Computed values

compound  symmetry  method  theoretical band gap [eV]
CsPbF₃  Pnma, orthorhombic  HSE  4.19
Sn3Ta2O8  C2/c  HSE  2.85
Na7AgSi8O8N8  P1  HSE  4.55
Sr₄Ga₂HfWO₁₂  P4/m, tetragonal  HSE  3.96